First-principles data

| formula | space group | system | functional | remark | result |
|---|---|---|---|---|---|
| In6GaAs7 | R3m | +1% biaxial strain in the (0001) plane | PBE | - | energy relative to the unstrained cell 1.796 meV/atom; mean in-plane stress, positive in tension 1.008 GPa |
| NbSi7C4Ge4 | P3m1 | - | PET-OMAD-S (machine-learned potential) | - | energy of formation 0.2 eV/atom |
| InGa3B2N6 | P3m1 | - | PBEsol | - | lattice constant a 3.043 Å; lattice constant c 15.19 Å; density 5.860 g/cm³; mean distance to the nearest neighbour 1.767 Å |
| TaNb4P5 | P-6m2 | - | PET-OMat-S (machine-learned potential) | - | elastic constant C44 179.3 GPa; Poisson's ratio (Hill average) 0.237; longitudinal speed of sound in a polycrystal 6.902 km/s; transverse speed of sound in a polycrystal 4.050 km/s; elastic Debye temperature 528.9 K |
| Mo4STe7 | Cm | -1% biaxial strain in the (001) plane | rev-vdW-DF2 | - | longest distance from Te to its first shell of neighbours 2.753 Å; strain normal to the (001) plane 0.375 % |
| InGaSb2 | P3m1 | - | PBE | - | energy of formation -0.1 eV/atom |
| ThRh2Si2 | I4/mmm | -1.2% biaxial strain in the (100) plane | PET-OMat-S (machine-learned potential) | - | lowest optical phonon at the zone centre (negative if imaginary) 110.8 cm⁻¹ |
| HfZrTi2O8 | Cmm2 | +1% uniaxial strain along [100] | MS2 | - | hole mass (harmonic mean over directions) 2.403 m_e |
| Pb2TiSnO6 | Amm2 | - | PBE | - | lowest optical phonon at the zone centre (negative if imaginary) 35.07 cm⁻¹; mean electronic relative permittivity 6.256 |
| ScTi6Sn6 | P6/mmm | - | PBE | - | energy of formation -0.4 eV/atom |
| NbZrO4 | P-4m2 | - | MACE-MPA-0 (machine-learned potential) | - | elastic constant C11 314.8 GPa; elastic constant C12 225.0 GPa; elastic constant C13 83.54 GPa; elastic constant C33 280.5 GPa; elastic constant C44 -35.99 GPa |
| CeAlSn | I41md | - | PET-OMat-S (machine-learned potential) | - | volume 26 Å³/atom |
| WMo2 | P-3m1 | +1.2% biaxial strain in the (0001) plane | PET-OMat-S (machine-learned potential) | without LO-TO splitting | top optical phonon 223 cm-1 |
| PtNiGeSi | P4mm | - | LDA | - | density of states within about 0.2 eV of the Fermi level 0.267 states/eV per atom; mean Fermi velocity 6.106 10⁵ m/s |
| Co10Pd5Ni | Pm | +1% uniaxial strain along [001] | PBEsol | - | density of states within about 0.4 eV of the Fermi level 0.963 states/eV per atom; spin polarisation near the Fermi level -67.23 %; largest spin moment on one atom 1.871 μB; energy relative to the unstrained cell 1.159 meV/atom; uniaxial stress, positive in tension 3.050 GPa |
| SiSn | F-43m | - | GFN1-xTB (tight binding) | - | Vickers hardness (empirical estimate) 3.635 GPa; longitudinal speed of sound in a polycrystal 4.647 km/s; transverse speed of sound in a polycrystal 2.329 km/s; elastic Debye temperature 257.8 K |